compound, system, method, remark, shortest bond length Si-Si [Å], longest bond length Si-Si [Å], bond length Si-C (to the adsorbate) [Å]
"Si(100)-(2×1), with one F on each dimer atom", "surface Si atom (bonded to 3 Si, and to C of the adsorbate; 1.5 Å below the adsorbate-free surface's top heavy atom) beside reacted AlMe3 (split into C2H6AlF (with F from the slab, on F) and CH3 (on Si)), coverage 0.85 per nm²", r²SCAN+rVV10, other products may be lower, 2.35, 2.41, 1.88